First-principles data

With HSE, we obtain for Zn substituting for Ga in LaAu5Ga2Sn [P4/mmm] (1 in 8) a substitution energy E_sub of 0.3 eV.
With MACE-MPA-0 (machine-learned potential), we obtain for Pd3Cu [P63/mmc] a bulk modulus of 140 GPa.
Calculations on the (100) surface of NbNiSi2 [P4/nmm] (8.9 Å film) with HISS (remark: doubtful) yield a work function Φ of 4.6 eV.
With HSE, we obtain for the (11-20) facet of Ni2CuAl2 [R3m, no. 160] (6.7 Å film) a calculated energy band gap of 0.0 eV.
Calculations on La3Co3Sb [P63/m, no. 176] with HSE yield a calculated energy band gap of 0.0 eV.
Calculations on a Hg substitutional on Ag in KAgF6 [R-3m, no. 166] (1 in 4) with revTPSS yield a net spin magnetisation per cell of 1.003 Bohr magnetons and a maximum spin magnetic moment on a single atom of 0.239 Bohr magnetons.
Calculations on the (100) surface of KAuCl2 [C2/m] (12.2 Å film) with PET-OMat-S (machine-learned potential) yield an E_surf of 0.1 J m-2.
With rVV10, we obtain for a Pd substitutional on Sn in α-SnO (1 in 16) a D(E) averaged from about 0.4 eV below to about 0.4 eV above E_F of 0.025 states/eV per atom.
Calculations on S substituting for O (next to 1 Cr) in CrIn2SbO8 [Cmmm] (1 in 16) with HSE yield a net spin magnetisation per cell of 2 Bohr magnetons and a maximum spin magnetic moment on a single atom of 1.672 Bohr magnetons.
Calculations on a 2D form of SrPb2O2Cl2 [C2/m, no. 12] (3 layers) with HSE yield a m_e* of 0.52 m_e.
Calculations on a Fe substitutional on Pt (site 2 of 2) in D022 VPt3 (1 in 24) with HSE yield a D(E) averaged from about 0.4 eV below to about 0.4 eV above E_F of 0.466 states/eV per atom, a spin polarization ratio near the Fermi energy of -0.55 %, a net spin magnetisation per cell of 16.86 Bohr magnetons and a maximum spin magnetic moment on a single atom of 3.778 Bohr magnetons.
With G0W0+BSE, we obtain for SrMg5Te2Se4 [C2, no. 5] a n at 589 nm including e–h interaction of 2.748.